First-principles data

monoclinic CoO4Ta in C2/m, no. 12 was studied in r2SCAN+U, where its average volume per atom equals 11.7 Å³ per atom. monoclinic CrMnO4Rb2 in Pc, no. 7 was studied in r2SCAN meta-GGA, where its magnetization M equals 0.38 μB/atom. Within r2SCAN meta-GGA, monoclinic O6OsSr3 in P21/c, no. 14 is found to have a CO2 uptake by weight in the first reaction step of 4.0 %. hexagonal BeNi3P2Ti3 in P-62m, no. 189 was studied in r2SCAN meta-GGA, where its magnetization M equals 0.00 μB/atom.